Simulation summary

Crystal; Symmetry; System; Functional; Calculated E_g (direct) [eV]
MgCdSe2; Cm; (010) surface, 4.3 Å film; HISS+SOC; 3.680
AcSbOSe₂; P4/nmm; nanosheet, 1 monolayer; TASK; 0.538